formula & symmetry & functional & result \\
\hline
MnFeB & Cmcm & r2SCAN & minimum B–B interatomic distance 1.78 Å; closest Mn–B contact distance 2.15 Å; closest Fe–B contact distance 2.18 Å \\
triclinic MnAg$_{2}$BaBr$_{8}$ & P$\bar{1}$ & r²SCAN+U+rVV10 & closest Ag–Br contact distance 2.60 Å; closest Mn–Br contact distance 2.65 Å; closest Ba–Br contact distance 3.21 Å \\
monoclinic Co$_{2}$TaB & P2$_{1}$/c & r2SCAN & closest Co–B contact distance 2.08 Å; closest Ta–B contact distance 2.43 Å \\
monoclinic Np$_{3}$PaRb$_{4}$O$_{12}$ & C2/m & r2SCAN & closest Np–O contact distance 2.03 Å; closest Pa–O contact distance 2.07 Å; closest Rb–O contact distance 3.05 Å \\
monoclinic NaSb$_{2}$F$_{7}$·H$_{2}$O & P2$_{1}$/c & r2SCAN & closest O–H contact distance 0.97 Å; closest H–F contact distance 1.72 Å; closest Sb–F contact distance 1.94 Å; closest Na–F contact distance 2.28 Å \\
orthorhombic C$_{4}$H$_{4}$CuN$_{4}$O$_{6}$ & Pmna & r²SCAN+rVV10 & closest C–H contact distance 1.08 Å; closest O–N contact distance 1.23 Å; closest C–N contact distance 1.33 Å; closest Cu–N contact distance 1.95 Å \\
monoclinic MnAg$_{2}$Te$_{3}$ & C2/c & r²SCAN+rVV10 & closest Mn–Te contact distance 2.73 Å; closest Ag–Te contact distance 2.80 Å \\
tetragonal Ni$_{4}$Ca$_{2}$Ge$_{3}$Sb & P$\bar{4}$m2 & r2SCAN & closest Ni–Ge contact distance 2.37 Å; closest Ni–Sb contact distance 2.48 Å; closest Ca–Ni contact distance 3.13 Å \\
tetragonal AuAg$_{3}$Ba$_{2}$Sb$_{4}$ & P$\bar{4}$m2 & r²SCAN+rVV10 & closest Ag–Sb contact distance 2.72 Å; closest Au–Sb contact distance 2.83 Å; closest Ba–Sb contact distance 3.66 Å \\
orthorhombic U$_{2}$FeRbS$_{4}$ & Cmcm & r2SCAN & closest Fe–S contact distance 2.32 Å; closest U–S contact distance 2.76 Å; closest Rb–S contact distance 3.20 Å \\
orthorhombic CuTlKCl$_{3}$ & Cmcm & r²SCAN+rVV10 & closest Cu–Cl contact distance 2.27 Å; closest K–Cl contact distance 3.08 Å; closest Tl–Cl contact distance 3.18 Å \\
triclinic C$_{40}$H$_{32}$N$_{2}$O$_{4}$ & P$\bar{1}$ & r²SCAN+rVV10 & closest H–O contact distance 0.99 Å; closest H–N contact distance 1.02 Å; closest C–H contact distance 1.08 Å; minimum C–C interatomic distance 1.21 Å; closest C–O contact distance 1.24 Å \\
hexagonal Zr$_{2}$Hf & P$\bar{6}$2m & r2SCAN & closest Hf–Zr contact distance 3.16 Å; minimum Zr–Zr interatomic distance 3.18 Å \\
hexagonal GaAu$_{2}$Li$_{2}$Ge & P$\bar{6}$m2 & r2SCAN & closest Au–Ga contact distance 2.57 Å; closest Au–Ge contact distance 2.57 Å; minimum Li–Li interatomic distance 2.81 Å \\
monoclinic Rh$_{2}$TiHfSb$_{2}$ & Pm & r2SCAN & closest Rh–Sb contact distance 2.63 Å; closest Ti–Rh contact distance 2.63 Å; closest Hf–Rh contact distance 2.68 Å \\
monoclinic C$_{18}$H$_{13}$Br$_{2}$Cl & C2 & r²SCAN+rVV10 & closest C–H contact distance 1.08 Å; minimum C–C interatomic distance 1.36 Å; closest C–Cl contact distance 1.74 Å; closest C–Br contact distance 1.99 Å \\
orthorhombic C$_{3}$H$_{2}$F$_{3}$N & P2$_{1}$2$_{1}$2$_{1}$ & r²SCAN+rVV10 & closest C–H contact distance 1.09 Å; closest C–N contact distance 1.16 Å; closest C–F contact distance 1.34 Å \\
cubic DyTb$_{3}$N$_{4}$ & Pm$\bar{3}$m & r2SCAN & closest Dy–N contact distance 2.46 Å; closest Tb–N contact distance 2.46 Å \\
hexagonal AlCuNiZr & P6$_{3}$mc & r2SCAN & closest Ni–Al contact distance 2.46 Å; closest Cu–Al contact distance 2.52 Å; closest Zr–Cu contact distance 2.66 Å \\
tetragonal CuCs$_{2}$I$_{2}$Cl$_{4}$ & I4/mmm & r²SCAN+rVV10 & closest Cu–Cl contact distance 2.26 Å; minimum I–I interatomic distance 2.73 Å; closest Cs–Cl contact distance 3.66 Å \\
triclinic C$_{4}$H$_{6}$O$_{2}$S$_{2}$ & P$\bar{1}$ & r²SCAN+rVV10 & closest H–O contact distance 1.01 Å; closest C–H contact distance 1.09 Å; closest C–O contact distance 1.23 Å; closest C–S contact distance 1.81 Å \\
tetragonal HgRbClF$_{2}$ & P4/mmm & r2SCAN & closest Hg–F contact distance 2.31 Å; closest Hg–Cl contact distance 2.60 Å; closest Rb–Cl contact distance 3.26 Å \\
tetragonal Zn$_{7}$IrCa$_{2}$ & P$\bar{4}$m2 & r2SCAN & minimum Zn–Zn interatomic distance 2.49 Å; closest Ir–Zn contact distance 2.52 Å; closest Ca–Zn contact distance 3.10 Å \\
orthorhombic BeLuNaSe$_{3}$ & Cmcm & r2SCAN & closest Be–Se contact distance 2.22 Å; closest Lu–Se contact distance 2.76 Å; closest Na–Se contact distance 3.07 Å \\
BaZrPt & P4/nmm & r2SCAN & closest Zr–Pt contact distance 2.70 Å; closest Ba–Pt contact distance 3.42 Å \\
orthorhombic ZrInAuTe$_{3}$ & Cmcm & r²SCAN+rVV10 & closest Au–Te contact distance 2.71 Å; closest Zr–Te contact distance 2.96 Å; closest In–Te contact distance 3.34 Å \\
Ti2Pd2Pt & Cmcm & r2SCAN & closest Ti–Pd contact distance 2.63 Å; closest Ti–Pt contact distance 2.69 Å \\
trigonal Au$_{2}$YLaSi$_{2}$ & P$\bar{3}$m1 & r2SCAN & closest Au–Si contact distance 2.49 Å; closest Y–Au contact distance 3.11 Å; closest La–Si contact distance 3.26 Å \\
monoclinic Pt$_{3}$Pd$_{2}$Ni$_{3}$ & C2/m & r2SCAN & closest Ni–Pt contact distance 2.65 Å; minimum Pd–Pd interatomic distance 2.67 Å \\
tetragonal Pd$_{4}$ZrSc$_{5}$ & P4/mmm & r2SCAN & closest Sc–Pd contact distance 2.84 Å; closest Sc–Zr contact distance 3.20 Å \\
monoclinic RbCsGeTe$_{2}$Se & C2/m & r²SCAN+rVV10 & closest Ge–Se contact distance 2.45 Å; closest Ge–Te contact distance 2.52 Å; closest Rb–Te contact distance 3.58 Å; closest Cs–Te contact distance 3.83 Å \\
tetragonal CuRb$_{3}$F$_{5}$ & P4/mbm & r²SCAN+U & closest Cu–F contact distance 1.87 Å; closest Rb–F contact distance 2.71 Å \\